gaseous TaCl(OH)4 | PBE0-D3(BJ) | dipole moment: 1.09 D | HOMO energy: -8.28 eV | calculated HOMO-LUMO gap: 6.96 eV | zero-point energy: 144.8 kJ/mol | standard entropy at 298 K: 401 J/(mol K) | harmonic wavenumber of the strongest infrared band: 529 cm-1
an isolated pair of neutral Na and Sb atoms, lowest electronic state found, positive if the Sb end is positive | scalar-relativistic r2SCAN | dipole moment (0.2 Å apart): -1.68 D | dipole moment (0.25 Å apart): -2.43 D | dipole moment (0.3 Å apart): 0.56 D | dipole moment (0.35 Å apart): 1.10 D | dipole moment (0.4 Å apart): 0.94 D | dipole moment (0.45 Å apart): 1.52 D
gaseous MoCl2(CO)3, name: tricarbonyldichloromolybdenum | ωB97M-V without VV10//ωB97X-D3(BJ) (remark: a ground state's spin is unsure) | dipole moment: 1.71 D
isolated neutral Na–W atom pair, lowest electronic state found, positive if the W end is positive | scalar-relativistic r2SCAN | dipole moment (0.25 Å apart): 0.72 D | dipole moment (0.3 Å apart): 1.44 D | dipole moment (0.35 Å apart): 1.20 D | dipole moment (0.4 Å apart): 0.94 D | dipole moment (0.45 Å apart): 0.34 D | dipole moment (0.5 Å apart): -0.53 D
gaseous Hf(NEt2)4, name: tetrakis(diethylamido)hafnium | ωB97M-V without VV10//ωB97X-D3(BJ) | dipole moment: 0.57 D
gaseous ZnCl(OH), name: chloro(hydroxo)zinc | ωB97M-V without VV10//ωB97X-D3(BJ) | dipole moment: 1.60 D
gaseous AsF4, name: arsenic tetrafluoride | ωB97M-V without VV10//ωB97X-D3(BJ) | dipole moment: 1.40 D
an isolated pair of neutral Na and I atoms, lowest electronic state found, positive if the I end is positive | scalar-relativistic r2SCAN | dipole moment (1.1 Å apart): -1.62 D | dipole moment (1.2 Å apart): -2.12 D | dipole moment (1.3 Å apart): -2.70 D | dipole moment (1.4 Å apart): -3.40 D | dipole moment (1.5 Å apart): -4.16 D | dipole moment (1.6 Å apart): -4.88 D